rocksalt AgCl [Fm3̄m] by QSGW with the vertex => minimum direct band gap from QSGW with vertex corrections 5.08 eV [experiment: smallest direct gap = 5.15 eV]